When K2Fe2O3F2 (C2/m, #12) is calculated with PBE+U, the V/N is 18.1 Å^3/atom. When TaNbO5 (P2/m, #10) (+2.4% isotropic strain within the (001) plane) is calculated with r²SCAN (remark: doubtful), the directional harmonic mean hole mass ⟨1/m_h*⟩⁻¹ is 5.115 m_e. We ran r²SCAN on ZrSi5N8 (R-3m, #166) (remark: doubtful: it includes the strain energy of another functional's geometry) and found that its heat of formation is -1.01 eV per atom. We ran GGA-PBEsol on MgZnZr2O6 (Cm, #8) and found that its heat of formation is -2.88 eV per atom.